Crystal; Symmetry; Case; Functional; Remark; Net spin moment of the cell [μB]; Largest spin moment on one atom [μB]
delta-gallium selenide; -; Ga-site Cd (Cd(Ga)) (site 2 of 4), doped with 12.5% cadmium; r²SCAN+rVV10; doubtful; 0.156; 0.101
InAl5Sb6; P3m1; Ge substituting for In, 1 in 4; r²SCAN+rVV10; doubtful: the moment doesn't fit the electron count, so bands are partly filled on this k-mesh; 0.558; 0.070
LiMnPO₅; P1̄; P-site Si (Si(P)), 1 out of 4; DFT (PBEsol); -; 1; 2.243
Ra₂YOsO₆; Fm3̄m; Ra-site K (K(Ra)), 1 out of 8; r²SCAN+D3(BJ)-ATM; not the ground state; 11; 1.454